formula, symmetry, case, theory, result, lab value
La2Ni3Sn, P-6m2, -, HISS, density of states N(E) averaged over approximately E_F ± 0.2 eV 0.445 states/eV per atom, -
AgInTe2, P-4m2, -, r²SCAN0, theoretical min. direct gap 1.559 eV, "AgInTe2 (I-42d): smallest direct gap 1.12 eV (300 K, absorption)"
La2Rh3Ge, R-3m, -, optB88-vdW, density of states N(E) averaged over approximately E_F ± 0.2 eV 0.517 states/eV per atom, -
VNb2N3, Cm, same cell size and shape as TaNb2N3, PBEsol, density of states N(E) averaged over approximately E_F ± 0.2 eV 0.165 states/eV per atom, -